Calculated properties

[r²SCAN] Ca4AuSnN2 (calcium gold tin nitride) (Amm2) (remark: metallic, and in good metals electrons carry most of the heat): bulk/shear modulus ratio = 1.80, longitudinal acoustic velocity = 4.41 km s⁻¹, speed of sound (transverse waves) = 2.49 km s⁻¹, average sound velocity = 2.77 km s⁻¹, Debye temperature (ΘD) = 299 K, minimum lattice thermal conductivity κ_min = 0.69 W/(m K)